First-principles data

r2SCAN meta-GGA run on TaNbCo2Ge2 (P-4m2) finished: highest zone-centre vibration of the computed cell = 315.7 cm⁻¹
HSE06 hybrid DFT run on MgZn4Se2STe2 (Cm, No. 8) finished: highest zone-centre vibration of the computed cell = 332.9 cm⁻¹, energy of mixing from MgZn4Se3Te2 and MgZn4S3Te2 in the Cm structure = 2.161 meV/atom
r2SCAN meta-GGA run on Rb2SnBrCl3I2 (Fmm2, No. 42) finished: highest zone-centre vibration of the computed cell = 286.7 cm⁻¹
r2SCAN meta-GGA run on ordered Sn0.125Ge0.125Si0.75 (Cm, No. 8) finished: highest zone-centre vibration of the computed cell = 505.9 cm⁻¹, energy of mixing from SnSi3 and GeSi3 in the C2/m structure = -0.131 meV/atom
DFT (PBEsol) run on stannite Cu2HgSnSe4 finished: highest zone-centre vibration of the computed cell = 224.3 cm⁻¹
HSE06+D3 run on ordered BaI1.5Br0.5 (P-4m2, No. 115) finished: highest zone-centre vibration of the computed cell = 98.81 cm⁻¹, energy of mixing from BaI2 and BaBr2 in the Fm-3m structure = 17.77 meV/atom
HSE06 hybrid DFT run on Sc2CuAgSe4 (Cm, No. 8) finished: highest zone-centre vibration of the computed cell = 282.3 cm⁻¹, energy of mixing from ScCuSe2 and ScAgSe2 in the C2/m structure = 22.25 meV/atom
HSE06 hybrid DFT run on Pt2Mg3In (Pn-3m, No. 224) finished: highest zone-centre vibration of the computed cell = 278.1 cm⁻¹